Crystal; Space group; System; Functional; Remark; Surface energy referenced to the bulk and molecular H2 [J/m²]
SnSi2Ge3; P3m1; (11-20) surface, 8.2 Å film, hydrogen-capped; DFT (PBEsol); doubtful: it includes the strain energy of another functional's geometry; 0.194
Si (110) surface; -; 7.7 Å film with H-terminated surfaces; revTPSS; doubtful: it includes the strain energy of another functional's geometry; 0.089
SnGe3; R3m; (11-20) surface, 8.5 Å film, hydrogen-capped; r2SCAN+D3(BJ)-ATM; doubtful: it includes the strain energy of another functional's geometry; 0.385
Ge (001) surface; -; 5.8 Å film with H-terminated surfaces; MACE-MPA-0 (machine-learned potential); -; 0.561
GeSi7; Cmm2; (010) surface, 19.0 Å film, hydrogen-capped; DFT (PBEsol); doubtful: it includes the strain energy of another functional's geometry; 0.441
zincblende Sn0.5Ge0.5 (110) surface; -; 8.8 Å film with H-terminated surfaces; PET-OMAD-S (machine-learned potential); -; 0.419
lonsdaleite (C); P63/mmc; (10-11) facet, 8.7 Å film with H-terminated surfaces; PBE+D3; doubtful: it includes the strain energy of another functional's geometry; -0.887
2H-Si0.5Ge0.5 (11-20) surface; -; 5.9 Å film with H-terminated surfaces; r2SCAN meta-GGA; -; 0.237
ordered Ge0.75Si0.25 (100) surface; C2/m; 19.5 Å film with H-terminated surfaces; vdW-DF; doubtful: it includes the strain energy of another functional's geometry; 0.308
zincblende SnC (110) surface; -; 9.0 Å film with H-terminated surfaces; r2SCAN+D3(BJ); doubtful: it includes the strain energy of another functional's geometry; -0.037
SnGe4Si (010) surface; Imm2; 4.1 Å film with H-terminated surfaces; DFT (PBE); doubtful: it includes the strain energy of another functional's geometry; 0.307
GeSi5 (100) surface; Imm2; 7.8 Å film with H-terminated surfaces; SCAN; doubtful: it includes the strain energy of another functional's geometry; 0.165
hexagonal diamond Sn (10-10) surface; P63/mmc; 8.0 Å film with H-terminated surfaces; PBE+D3(BJ); doubtful: it includes the strain energy of another functional's geometry; 0.512
ordered Sn0.25Si0.25Ge0.5 (11-20) surface; P3m1; 4.1 Å film with H-terminated surfaces; DFT (PBEsol); -; 0.284
4H-SiC; P63mc; (10-10) surface, 5.3 Å film, hydrogen-capped; DFT (PBEsol); -; -0.019
SnSi3; P2/m; (100) surface, 5.7 Å film, hydrogen-capped; SevenNet-l3i5 (machine-learned potential); -; 0.197